DFT results

r2SCAN on r2SCAN+rVV10 geometries gives the 6-cation-layer rutile (P42/mnm) TiO2(110) slab in vacuum (unpassivated slab, 2×1 in-plane supercell, 2 Sm in place of Ti and 1 missing O per 38 Å², dopants in the second cation plane) (remark: the same calculation in r2SCAN+rVV10 missed its lab check) a samarium segregation energy relative to the mid-slab position, negative values favorable of -0.206 eV per Sm.